DFT results

Compound; Symmetry; Case; Theory; Remark; Result; measured
alpha-MgCl2; R-3m; -; rVV10; -; "crystallographic density Dx 2.351 g/cc; mean distance to the closest neighbouring atom 2.522 Å; a-axis lattice constant 3.658 Å; c-axis length 17.41 Å; avg. NN distance at the Mg site (6 neighbors) 2.522 Å"; density = 2.33 g/cm³ (given as specific gravity), a = 3.632, c = 17.795 Å (chloromagnesite, 298 K, X-ray diffraction)
Sr2CoWS6; Fm-3m; -; rVV10; -; magnetic moment per atom 0.11 Bohr magnetons per atom; -
Hf3Zr5N8; P-6m2; uniaxial strain ∥ [0001]: +1.5%; PW91; -; DOS near EF (about ±0.4 eV) 0.279 states/eV per atom; -
Ti2CN; R-3m; under 10 GPa pressure; PBEsol; -; "a-axis lattice constant 2.970 Å; c-axis length 14.57 Å; crystallographic density Dx 5.448 g/cc; mean distance to the closest neighbouring atom 2.100 Å; minimum distance from Ti to its nearest neighbors 2.099 Å; maximum distance from Ti to its first-shell neighbors 2.104 Å"; -
LiAgF2; R-3m; uniaxial strain ∥ [1-100]: -2%; PBE; -; "total energy per atom referenced to zero strain 1.007 meV/atom; uniaxial normal stress (compression negative) -1.288 GPa"; -
Sn3Ge3N8; Pm; -; LDA; -; CBM effective mass 0.17 m0; -
TiO2(B); -; +2.4% biaxial strain parallel to (010), zero out-of-plane strain; PBEsol; doubtful; reciprocal of the direction-averaged inverse hole effective mass 4.227 m0; unstrained TiO2 (anatase, I41/amd): hole mass = 0.8 m_e
LaZrCoAu; Amm2; -; PBEsol; -; V/N 20.6 A^3/atom; -